Computed values

With r2SCAN, we obtain for an O atom (bonded to 2 In and 1 Ga; 3.00 Å from the defect) at an O vacancy (charge 0; the missing O was bonded to 3 In and 1 Zn; nearest metals In at 1.7 Å, Zn at 1.7 Å, In at 2.3 Å, In at 2.6 Å and Ga at 3.6 Å) in InGaZnO<sub>4</sub> in the amorphous phase (remark: not checked against measurements; a learned potential made the glass; with the core hole its sign may differ) an initial-state O 1s core-level binding energy shift relative to the O average in the defect-free film of -0.36 eV and an initial-state O 1s core-level shift (CLS) from the same atom's binding energy in the pristine structure of 0.03 eV.